{"compound": "Co5Pt4Pd", "space_group": "P4/mmm, tetragonal", "system": "Au_{Pt} center (site 1 of 2), 25% Au-doped", "method": "DFT (PBEsol)", "unit-cell edge length a [Å]": 2.661, "cell parameter along the c axis [Å]": 18.43, "⟨d⟩ from the doped site to its 12 NNs [Å]": 2.688, "relative change in mean atomic volume [%]": 1.444}
{"compound": "MnGe", "space_group": "P213", "method": "DFT (PBE)", "unit-cell edge length a [Å]": 4.759, "density ρ [g/cc]": 7.864, "average distance from each atom to its closest neighbor [Å]": 2.421, "minimum atomic pair distance r_min [Å]": 2.421, "expt.": "a = 4.795 Å (B20 (FeSi type), X-ray powder diffraction)"}